First-principles data

| formula | case | functional | remark | result |
|---|---|---|---|---|
| baddeleyite-type hafnium oxide | interstitial B, net spin 0 μB at charge -1 and 1 μB at charge -2 | HISS | one charge is never the lowest (negative U); the host also self-traps holes; such values missed their lab check | vertical emission energy for radiative hole capture at charge state -2 4.19 eV |
| beta-silicon nitride | Sb substitutional on N, on the N site with 3 Si neighbours at a mean 1.74 Å, net spin 0 μB at charge 0 and 1 μB at charge -1 | DD-r2SCAN | it has rearranged away from the named sites; one charge is never the lowest (negative U); such values missed their lab check | vertical emission energy for recombination of a conduction band electron with the defect in charge state 0 0.24 eV; vertical optical ionization energy, electron to the conduction band, initial charge state -1 3.27 eV; vertical emission energy for radiative hole capture at charge state -1 3.68 eV; vertical optical ionization energy, hole to the valence band, initial charge state 0 6.72 eV |